DFT results

When elpasolite ScNaRb2F6 is calculated with SevenNet-l3i5+D3(BJ) (machine-learned potential), the heat of formation is -3.4 eV per atom.
We ran GGA-PBE on ZnBeHgCdS4 (space group No. 8) and found that its heat of formation is -0.6 eV per atom.
When Mo6C5 (space group No. 12) is calculated with r²SCAN, the heat of formation is 0.0 eV per atom.
When Sn2ZrHfPb4O12 (space group No. 38) is calculated with TPSS (remark: doubtful: it includes the strain energy of another functional's geometry), the heat of formation is -2.1 eV per atom.
When Au5Fe3 (space group No. 10) is calculated with LDA, the heat of formation is 0.2 eV per atom.
We ran LDA on Zr2Br3Cl5 (space group No. 1) (remark: doubtful: it includes the strain energy of another functional's geometry) and found that its heat of formation is -1.9 eV per atom.
We ran WC on a free-standing 2D crystal of Al6Te3Se2S and found that its heat of formation is -0.5 eV per atom.
When NaKCl2 (space group R-3m) is calculated with GGA-PBE, the heat of formation is -1.9 eV per atom.
We ran PET-OMat-S (machine-learned potential) on CoCuAl2 (space group Pmn21) and found that its heat of formation is -0.3 eV per atom.
We ran optB88-vdW on PdAs2 (space group Pa-3) (remark: doubtful: it includes the strain energy of another functional's geometry) and found that its heat of formation is -0.2 eV per atom.
We ran r²SCAN on Al6InYO12 (space group No. 1) and found that its heat of formation is -3.1 eV per atom.
When Zr3CN (space group No. 148) is calculated with GGA-PBEsol, the heat of formation is -1.2 eV per atom.
We ran GGA-PBE on LaFe2Ir2As12 (space group C2/m) and found that its heat of formation is -0.5 eV per atom.
We ran LDA on HfWSe4 (space group No. 8) (remark: doubtful: it includes the strain energy of another functional's geometry) and found that its heat of formation is -0.8 eV per atom.
When Sn2Sb2SeTe4 (space group No. 8) is calculated with PET-OMat-S (machine-learned potential), the heat of formation is -0.2 eV per atom.
When NiFeAs4 (space group No. 166) is calculated with LDA (remark: doubtful: it includes the strain energy of another functional's geometry), the heat of formation is -0.1 eV per atom.